DFT results

Formula  Space group  Case  Method  Remark  VBM depth below vacuum [eV]
(101)-oriented MgHfN2 surface  I41/amd  terminated by MgN over HfN, from the bulk band edges  r2SCAN  -  4.2
(111)-oriented PbTe2 surface  Pa-3  terminated by a half layer of Pb over Te, from the bulk band edges  r²SCAN+rVV10  -  3.6
(0001)-oriented CaIr2P2 surface  P3221  terminated by P over CaIr, from the bulk band edges  r2SCAN  -  4.1
LaZnPO  P4/nmm  (102) surface, ending in ZnO over P, from the bulk band edges  r2SCAN  -  4.0
(100)-oriented BeCdGe2As4 surface  I-4  terminated by a half layer of As over As, from the bulk band edges  r2SCAN  -  4.9
(111)-oriented Mg3PdO2(BO3)2 surface  C2/m  terminated by O over a half layer of Mg2B2, 2 O, O and MgPd, from the bulk band edges  HSE06  -  7.8
GeF2  Pnma  (211) surface, ending in half a plane of F over F, half a plane of Ge, half a plane of F and F, from the bulk band edges  HSE06  -  8.1
rock-salt NaBr  Fm-3m  (110) surface, ending in NaBr over NaBr, from the bulk band edges  r²SCAN+rVV10  -  6.6
(010)-oriented HfTiO4 surface  P2/c  terminated by 2 O over Ti, from the bulk band edges  HSE06  -  8.5
C20H24N2O14Rb2  P-1  (1-11) surface, ending in H (out of HO2) over half a plane of H, HO, HO, 2 O (out of HO2) and H, from the bulk band edges  r²SCAN+rVV10  -  5.7
(11-20)-oriented MgScAlO4 surface  R3m  terminated by MgScAlO4 over MgScAlO4, from the bulk band edges  r2SCAN  -  5.9
(100)-oriented AgInP2O7 surface  P21/c  terminated by O over O and P, from the bulk band edges  HSE06  -  8.3
(110)-oriented C16H12CoN6S2 surface  C2/c  terminated by S over H and CH2, from the bulk band edges  HSE06  -  6.3
(20-1)-oriented Si2Te3S surface  Cm  terminated by Te over S, from the bulk band edges  HSE06  -  5.7
(100)-oriented Ho2ZnS4 surface  Pnma  terminated by Ho over 2 S, from the bulk band edges  HSE06  4f levels left out  7.1
(011)-oriented CsGdSiS4 surface  P212121  terminated by a half layer of S over a half layer of Gd, S, Si, a half layer of S and S, from the bulk band edges  HSE06  -  6.4